r²SCAN run on tetragonal Ga5TiSc4 (No. 123) finished: states at the Fermi level = 0.35 per eV per atom
r²SCAN+rVV10 run on trigonal In3Sb2 (No. 164) finished: absorption of a small sphere in water (400 to 700 nm) = 10 μm²/μm³, absorption of a small sphere in water (700 to 1350 nm) = 3.1 μm²/μm³
r²SCAN shifted to the HSE06 gap run on Cs3Ca2PaO6 (C2/m) finished: refractive index at 589 nm (perpendicular to the ab plane) = 1.90, refractive index at 589 nm (along a) = 1.93, refractive index at 589 nm (along b) = 1.93
r²SCAN run on orthorhombic GaAg3Sr2 (No. 25) finished: interband ε2 (3 eV) = 5.3, interband ε2 (5 eV) = 3.5
r²SCAN run on orthorhombic Al4Au4Ba3 (No. 63) finished: mean Bader charge (Ba) = 1.25 e, mean Bader charge (Au) = -2.45 e, mean Bader charge (Al) = 1.51 e
r²SCAN run on orthorhombic ZnRu2Si (No. 63) finished: wavelength (dip in reflectance) = 620 nm, reflectance (dip in reflectance) = 32 %
r²SCAN run on triclinic SnP4O11 (No. 2) finished: mean Bader charge (Sn) = 1.64 e, mean Bader charge (P) = 3.87 e, mean Bader charge (O) = -1.56 e
r²SCAN run on orthorhombic PtMg2Ac (No. 63) finished: resistivity times mean free path along worst axis = 42.7 ×10⁻¹⁶ Ω m²